Computed values

We ran RPBE on rhombohedral barium metatitanate [R3m, rhombohedral] (-1.5% [0001] uniaxial strain) and found that its static dielectric constant is 30.0. Measurements on unstrained BaTiO3 (trigonal perovskite, R3m) find a static permittivity of 500 (173 to 203 K, approximate, below 100 MHz). When KScRu2O6 [Amm2, orthorhombic] is calculated with DFT-r2SCAN, the net magnetic moment is 0.40 μB per atom. We ran DFT-HSE06 on ordered Cd0.2Mg0.8Se [I-4m2, tetragonal] and found that its calculated band gap is 2.92 eV. When SnSiO4 [Pmn21] (+1% biaxial strain in the (001) plane) is calculated with DFT-PBE, the longest distance from O to its first shell of neighbours is 2.124 Å and the strain normal to the (001) plane is -1.058 %.